{"compound": "GaRhCa", "space_group": "Pnma", "method": "DFT (r2SCAN)", "mean Bader charge (Ca) [e]": 1.35, "mean Bader charge (Rh) [e]": -1.24, "mean Bader charge (Ga) [e]": -0.10}
{"compound": "ScSrSi4", "space_group": "Pbam", "method": "DFT (r2SCAN)", "mean Bader charge (Sr) [e]": 1.37, "mean Bader charge (Sc) [e]": 1.46, "mean Bader charge (Si) [e]": -0.71}
{"compound": "Ba2TiS4", "space_group": "I4/mmm", "method": "r2SCAN+rVV10", "mean Bader charge (Ba) [e]": 1.50, "mean Bader charge (Ti) [e]": 1.88, "mean Bader charge (S) [e]": -1.22}
{"compound": "MgCa3", "space_group": "Pm-3m", "method": "DFT (r2SCAN)", "mean Bader charge (Ca) [e]": 1.02, "mean Bader charge (Mg) [e]": -2.14}
{"compound": "ZnPuPN", "space_group": "R-3m", "method": "DFT (r2SCAN)", "mean Bader charge (Pu) [e]": 1.93, "mean Bader charge (Zn) [e]": 0.64, "mean Bader charge (P) [e]": -1.11, "mean Bader charge (N) [e]": -1.46}
{"compound": "V2KAsO8", "space_group": "C2/m", "method": "DFT (r2SCAN)", "mean Bader charge (K) [e]": 0.90, "mean Bader charge (V) [e]": 2.28, "mean Bader charge (As) [e]": 2.99, "mean Bader charge (O) [e]": -1.06}
{"compound": "PuScCaO6", "space_group": "P-31c", "method": "r2SCAN+U", "mean Bader charge (Ca) [e]": 1.67, "mean Bader charge (Sc) [e]": 2.09, "mean Bader charge (Pu) [e]": 2.75, "mean Bader charge (O) [e]": -1.08}
{"compound": "InAu5Pd2", "space_group": "Pbam", "method": "DFT (r2SCAN)", "mean Bader charge (Pd) [e]": -0.05, "mean Bader charge (Au) [e]": -0.17, "mean Bader charge (In) [e]": 0.94}
{"compound": "ZnY", "space_group": "Pnma", "method": "DFT (r2SCAN)", "mean Bader charge (Y) [e]": 1.45, "mean Bader charge (Zn) [e]": -1.45}
{"compound": "NaV(NH3)O3", "space_group": "P63", "method": "DFT (r2SCAN)", "mean Bader charge (Na) [e]": 0.89, "mean Bader charge (V) [e]": 2.20, "mean Bader charge (O) [e]": -1.08, "mean Bader charge (N) [e]": -1.30, "mean Bader charge (H) [e]": 0.48}
{"compound": "SnAgY2", "space_group": "Amm2", "method": "DFT (r2SCAN)", "mean Bader charge (Y) [e]": 1.65, "mean Bader charge (Ag) [e]": -1.58, "mean Bader charge (Sn) [e]": -1.71}
{"compound": "Ti6CN", "space_group": "P-31c", "method": "DFT (r2SCAN)", "mean Bader charge (Ti) [e]": 0.76, "mean Bader charge (C) [e]": -2.47, "mean Bader charge (N) [e]": -2.08}
{"compound": "AlMg7", "space_group": "Fm-3m", "method": "DFT (r2SCAN)", "mean Bader charge (Mg) [e]": 0.41, "mean Bader charge (Al) [e]": -2.84}
{"compound": "Pd5ZrAs", "space_group": "P4/mmm", "method": "DFT (r2SCAN)", "mean Bader charge (Zr) [e]": 1.84, "mean Bader charge (Pd) [e]": -0.38, "mean Bader charge (As) [e]": 0.06}
{"compound": "Pb2ZrTiO6", "space_group": "P4mm", "method": "DFT (r2SCAN)", "mean Bader charge (Pb) [e]": 1.41, "mean Bader charge (Zr) [e]": 2.62, "mean Bader charge (Ti) [e]": 2.31, "mean Bader charge (O) [e]": -1.29}
{"compound": "Co3Cu3Te2O16", "space_group": "P1", "method": "r2SCAN+U", "mean Bader charge (Cu) [e]": 1.42, "mean Bader charge (Co) [e]": 1.62, "mean Bader charge (Te) [e]": 3.35, "mean Bader charge (O) [e]": -0.99}
{"compound": "Zr6IrC4", "space_group": "Cmcm", "method": "DFT (r2SCAN)", "mean Bader charge (Zr) [e]": 1.79, "mean Bader charge (Ir) [e]": -2.37, "mean Bader charge (C) [e]": -2.09}
{"compound": "Al3Pd4Ca2", "space_group": "Cmce", "method": "DFT (r2SCAN)", "mean Bader charge (Ca) [e]": 1.38, "mean Bader charge (Pd) [e]": -1.76, "mean Bader charge (Al) [e]": 1.42}
{"compound": "Nb2NiTe2O10", "space_group": "P-1", "method": "r2SCAN+U", "mean Bader charge (Ni) [e]": 1.42, "mean Bader charge (Nb) [e]": 2.83, "mean Bader charge (Te) [e]": 2.47, "mean Bader charge (O) [e]": -1.20}
{"compound": "SnAu2Cu2", "space_group": "P4/mbm", "method": "DFT (r2SCAN)", "mean Bader charge (Cu) [e]": 0.32, "mean Bader charge (Au) [e]": -0.57, "mean Bader charge (Sn) [e]": 0.50}
{"compound": "NaBiCoF6", "space_group": "P-31c", "method": "r2SCAN+U", "mean Bader charge (Na) [e]": 0.90, "mean Bader charge (Bi) [e]": 2.28, "mean Bader charge (Co) [e]": 1.55, "mean Bader charge (F) [e]": -0.79}
{"compound": "In2Ca3As4", "space_group": "Pnnm", "method": "r2SCAN+rVV10", "mean Bader charge (Ca) [e]": 1.44, "mean Bader charge (In) [e]": 0.69, "mean Bader charge (As) [e]": -1.42}
{"compound": "Hf4AlN2S", "space_group": "P-6m2", "method": "DFT (r2SCAN)", "mean Bader charge (Al) [e]": -0.89, "mean Bader charge (Hf) [e]": 1.60, "mean Bader charge (N) [e]": -2.01, "mean Bader charge (S) [e]": -1.50}
{"compound": "AgBS2", "space_group": "R3c", "method": "DFT (r2SCAN)", "mean Bader charge (Ag) [e]": 0.46, "mean Bader charge (B) [e]": 1.78, "mean Bader charge (S) [e]": -1.12}
{"compound": "Pd4NiSc5", "space_group": "P4/mmm", "method": "DFT (r2SCAN)", "mean Bader charge (Sc) [e]": 1.57, "mean Bader charge (Ni) [e]": -1.53, "mean Bader charge (Pd) [e]": -1.58}
{"compound": "FeLaSi2", "space_group": "Pnma", "method": "DFT (r2SCAN)", "mean Bader charge (La) [e]": 1.43, "mean Bader charge (Fe) [e]": 0.02, "mean Bader charge (Si) [e]": -0.72}
{"compound": "La4CBiTe", "space_group": "Cmcm", "method": "r2SCAN+rVV10", "mean Bader charge (La) [e]": 1.30, "mean Bader charge (C) [e]": -1.87, "mean Bader charge (Bi) [e]": -1.79, "mean Bader charge (Te) [e]": -1.54}
{"compound": "Eu2BN2I", "space_group": "P21/m", "method": "DFT (r2SCAN)", "mean Bader charge (Eu) [e]": 1.52, "mean Bader charge (B) [e]": 2.11, "mean Bader charge (N) [e]": -2.16, "mean Bader charge (I) [e]": -0.82}
{"compound": "C10H6Br2O", "space_group": "P212121", "method": "r2SCAN+rVV10", "mean Bader charge (C) [e]": 0.04, "mean Bader charge (H) [e]": 0.16, "mean Bader charge (O) [e]": -1.20, "mean Bader charge (Br) [e]": -0.08}
{"compound": "LaBa5O6", "space_group": "C2/m", "method": "DFT (r2SCAN)", "mean Bader charge (Ba) [e]": 1.37, "mean Bader charge (La) [e]": 1.98, "mean Bader charge (O) [e]": -1.48}
{"compound": "Sc4Sb2AsS", "space_group": "P2/m", "method": "DFT (r2SCAN)", "mean Bader charge (Sc) [e]": 1.62, "mean Bader charge (Sb) [e]": -1.56, "mean Bader charge (As) [e]": -1.80, "mean Bader charge (S) [e]": -1.55}
{"compound": "WAmRa2O6", "space_group": "Fm-3m", "method": "r2SCAN+U", "mean Bader charge (Ra) [e]": 1.61, "mean Bader charge (Am) [e]": 1.84, "mean Bader charge (W) [e]": 2.97, "mean Bader charge (O) [e]": -1.34}